DFT results

When the gas-phase reaction SiH3(CH2SiMe3) → SiH3 + CH2SiMe3 is calculated with a collision-limit estimate on CCSD(T)//PBE0-D3(BJ) (remark: not checked against measurements), the upper-limit estimate of log10(k_∞ / s⁻¹) at T = 200 °C is -21.1, the upper-limit estimate of log10(k_∞ / s⁻¹) at T = 300 °C is -14.1 and the upper-limit estimate of log10(k_∞ / s⁻¹) at T = 400 °C is -9.1.
We ran PBE0-D3(BJ)//ωB97X-D3(BJ) on the gas-phase ion-pair dissociation e⁻ + RuBr3 → RuBr2⁺ + Br⁻ + e⁻ (remark: not checked against measurements; a ground state's spin is unsure) and found that its thermodynamic threshold energy at 0 K is 8.03 eV.